Calculated properties

| compound | space group | system | theory | result |
|---|---|---|---|---|
| Mg-Zn-Sn compound MgZn4Sn | F-43m | 119Sn Mössbauer resonance | r²SCAN | isomer shift against CaSnO3 or SnO2 (Sn) 2.75 mm/s; quadrupole splitting (Sn) 0.00 mm/s |
| barium tin fluoride BaSn2F6 | C2/c | 119Sn Mössbauer resonance | r²SCAN | isomer shift against CaSnO3 or SnO2 (Sn) 3.11 mm/s; quadrupole splitting (Sn) 2.10 mm/s; field gradient Vzz (Sn) -25.4 ×10²¹ V/m²; field gradient's asymmetry (Sn) 0.08 |
| Sc-Ir-Sn compound Sc5Ir6Sn | Immm | 119Sn Mössbauer resonance | r²SCAN | isomer shift against CaSnO3 or SnO2 (Sn) 1.17 mm/s; quadrupole splitting (Sn) -0.09 mm/s; field gradient Vzz (Sn) 1.06 ×10²¹ V/m²; field gradient's asymmetry (Sn) 0.29 |
| Y-Nb-Sn compound YNbSn | P4/nmm | 119Sn Mössbauer resonance | r²SCAN | isomer shift against CaSnO3 or SnO2 (Sn) 1.69 mm/s; quadrupole splitting (Sn) 0.15 mm/s; field gradient Vzz (Sn) -1.83 ×10²¹ V/m²; field gradient's asymmetry (Sn) 0.00 |